DFT results

Calculations on Fe2Cr3O12 (iron chromium oxide) (Pbcn) with r²SCAN+U+rVV10 yield a V/N of 14 Å³ per atom.